{"formula": "HfNb5Pd4Al6", "sg": "Amm2", "xc": "r2SCAN meta-GGA", "average bond length from Nb to its 12 closest atoms [Å]": 2.871}
{"formula": "SnHgS2", "sg": "P-1", "case": "(100) surface, 3.7 Å film", "xc": "DFT (PBEsol)", "average DOS within approximately ±0.2 eV of the Fermi level [states/eV per atom]": 0.258}